Mg<sub>2</sub>Ag<sub>3</sub>In (11-20) surface [P-3m1], film 9.4 angstroms in thickness
functional: DFT-HSE06
remark: doubtful: it includes the strain energy of another functional's geometry
specific surface energy: 0.80 J/m^2

AgAl<sub>5</sub> [P4/mmm], substitutional gallium on the aluminum site (Ga<sub>Al</sub>) (site 1 of 3), 1 out of 20
functional: r2SCAN-L
remark: doubtful: it includes the strain energy of another functional's geometry
substitution energy: 0.25 eV

NiRhF6 [R-3]
functional: DFT-r2SCAN
maximum site-projected spin moment: 1.806 Bohr magnetons

Ag<sub>2</sub>HfCl<sub>6</sub>, substitutional lead on the silver site (Pb<sub>Ag</sub>) in a sheet, 1 out of 8
functional: DFT-r2SCAN
remark: doubtful: the moment doesn't fit the electron count, so bands are partly filled on this k-mesh
M<sub>tot</sub> per cell: 0.500 Bohr magnetons
maximum site-projected spin moment: 0.069 Bohr magnetons